Simulation summary

Q: What does r²SCAN give for the (001) surface of C49 TiSi2 in Cmcm (3.5 Å film) (remark: doubtful: it includes the strain energy of another functional's geometry)?
A: The surface energy σ is 1.78 J/m2.

Task: estimate the GGA-PBE result for the (110) surface of Ba2AgSb in Fm-3m (8.9 Å film).
Answer: ionization potential 2.94 eV